{"formula": "ZrMoN2", "sg": "P-6m2", "case": "(11-20) surface, 7.4 Å film", "xc": "PBEsol", "surface energy per unit area [J/m²]": 1.9}
{"formula": "TiNb2CN2(010) surface", "sg": "Imm2, No. 44", "case": "4.3 Å thick film", "xc": "PBEsol", "surface energy per unit area [J/m²]": 1.7}
{"formula": "orthorhombic platinum silicide(010) surface", "sg": "Pnma, No. 62", "case": "7.2 Å thick film", "xc": "LDA", "remark": "doubtful: it includes the strain energy of another functional's geometry", "surface energy per unit area [J/m²]": 2.0}
{"formula": "cupric oxide(101) surface", "sg": "P42/mmc, No. 131", "case": "5.1 Å thick film", "xc": "LDA", "surface energy per unit area [J/m²]": 0.9}
{"formula": "Al5PAs4", "sg": "R3m", "case": "(11-20) surface, 8.0 Å film", "xc": "WC", "remark": "doubtful: it includes the strain energy of another functional's geometry", "surface energy per unit area [J/m²]": 0.8}
{"formula": "ordered Ga0.2Al0.8P(100) surface", "sg": "I-4, No. 82", "case": "4.4 Å thick film", "xc": "PBE", "surface energy per unit area [J/m²]": 1.1}
{"formula": "InGa2SbAs2(11-20) surface", "sg": "P3m1, No. 156", "case": "6.3 Å thick film", "xc": "SevenNet-0 (machine-learned potential)", "surface energy per unit area [J/m²]": 0.4}
{"formula": "NbW2(100) surface", "sg": "I4/mmm, No. 139", "case": "4.8 Å thick film", "xc": "PBEsol", "remark": "doubtful: it includes the strain energy of another functional's geometry", "surface energy per unit area [J/m²]": 3.9}
{"formula": "ordered Hf0.5Zr0.5N(11-20) surface", "sg": "P-6m2, No. 187", "case": "4.8 Å thick film", "xc": "SevenNet-l3i5 (machine-learned potential)", "surface energy per unit area [J/m²]": 2.2}
{"formula": "TiMnZnPb", "sg": "Pmm2", "case": "(110) surface, 9.4 Å film", "xc": "PET-OMat-S (machine-learned potential)", "surface energy per unit area [J/m²]": 0.6}
{"formula": "yttrium orthoaluminate(11-20) surface", "sg": "R-3c, No. 167", "case": "10.5 Å thick film", "xc": "LDA", "remark": "doubtful: it includes the strain energy of another functional's geometry", "surface energy per unit area [J/m²]": 1.7}
{"formula": "La3LuO6", "sg": "Cm", "case": "(010) surface, 7.7 Å film", "xc": "r2SCAN+D3(BJ)", "remark": "doubtful: it includes the strain energy of another functional's geometry", "surface energy per unit area [J/m²]": 1.2}
{"formula": "ε-titanium monoxide(10-10) surface", "case": "7.3 Å thick film", "xc": "LDA", "remark": "doubtful: it includes the strain energy of another functional's geometry", "surface energy per unit area [J/m²]": 2.4}
{"formula": "wurtzite cadmium telluride(10-10) surface", "case": "16.2 Å thick film", "xc": "MACE-MPA-0 (machine-learned potential)", "surface energy per unit area [J/m²]": 0.2}
{"formula": "SrGaAl(11-20) surface", "sg": "P-6m2, No. 187", "case": "10.9 Å thick film", "xc": "PBEsol", "surface energy per unit area [J/m²]": 1.1}
{"formula": "ordered NiGe0.5Si0.5(100) surface", "sg": "Pmn21, No. 31", "case": "10.2 Å thick film", "xc": "SevenNet-l3i5 (machine-learned potential)", "surface energy per unit area [J/m²]": 1.4}
{"formula": "alpha-cadmium sulfate(100) surface", "sg": "Pmn21, No. 31", "case": "13.1 Å thick film", "xc": "r2SCAN+D4", "remark": "doubtful: it includes the strain energy of another functional's geometry", "surface energy per unit area [J/m²]": 0.6}
{"formula": "Na4OBr2(001) surface", "sg": "I4/mmm, No. 139", "case": "14.5 Å thick film", "xc": "SevenNet-l3i5 (machine-learned potential)", "surface energy per unit area [J/m²]": 0.1}
{"formula": "alpha-tungsten disilicide(110) surface", "case": "11.3 Å thick film", "xc": "optB88-vdW", "remark": "doubtful: it includes the strain energy of another functional's geometry", "surface energy per unit area [J/m²]": 2.4}
{"formula": "L12 AuAg3", "sg": "Pm-3m", "case": "(111) surface, 4.8 Å film", "xc": "PBE+D4", "remark": "doubtful: it includes the strain energy of another functional's geometry", "surface energy per unit area [J/m²]": 1.3}
{"formula": "In4AlP5", "sg": "R3m", "case": "(11-20) surface, 8.3 Å film", "xc": "PBE", "surface energy per unit area [J/m²]": 0.6}
{"formula": "Ga2AlAsSb2", "sg": "P3m1", "case": "(11-20) surface, 8.6 Å film", "xc": "revPBE", "remark": "doubtful: it includes the strain energy of another functional's geometry", "surface energy per unit area [J/m²]": 0.4}
{"formula": "ordered W0.5Mo0.5N(11-20) surface", "sg": "P3m1, No. 156", "case": "7.3 Å thick film", "xc": "PBE", "remark": "doubtful: it includes the strain energy of another functional's geometry", "surface energy per unit area [J/m²]": 1.2}
{"formula": "AlB2-type zirconium diboride(11-20) surface", "case": "6.3 Å thick film", "xc": "LDA", "surface energy per unit area [J/m²]": 4.0}
{"formula": "Co2CSe(100) surface", "sg": "Pmn21, No. 31", "case": "7.0 Å thick film", "xc": "AM05", "remark": "doubtful: it includes the strain energy of another functional's geometry", "surface energy per unit area [J/m²]": 0.8}
{"formula": "PbCl2-type thorium disulfide(001) surface", "sg": "Pnma, No. 62", "case": "12.8 Å thick film", "xc": "PBEsol", "surface energy per unit area [J/m²]": 0.7}
{"formula": "YSc(11-20) surface", "sg": "P-6m2, No. 187", "case": "3.4 Å thick film", "xc": "PET-OMAD-S (machine-learned potential)", "surface energy per unit area [J/m²]": 1.2}
{"formula": "NiCu", "sg": "C2/m", "case": "(100) surface, 4.0 Å film", "xc": "vdW-DF-C09", "remark": "doubtful: it includes the strain energy of another functional's geometry", "surface energy per unit area [J/m²]": 2.4}
{"formula": "LaPt2Si2(100) surface", "sg": "P4/nmm, No. 129", "case": "6.5 Å thick film", "xc": "PET-OMat-S (machine-learned potential)", "surface energy per unit area [J/m²]": 1.1}
{"formula": "TiGaSb(100) surface", "sg": "Fdd2, No. 43", "case": "6.6 Å thick film", "xc": "PET-OMat-S (machine-learned potential)", "surface energy per unit area [J/m²]": 1.1}
{"formula": "Fe3Co(010) surface", "sg": "Cmmm, No. 65", "case": "6.0 Å thick film", "xc": "PBE", "surface energy per unit area [J/m²]": 2.3}
{"formula": "NiAl", "sg": "R-3m", "case": "(11-20) surface, 6.8 Å film", "xc": "PBEsol", "surface energy per unit area [J/m²]": 1.9}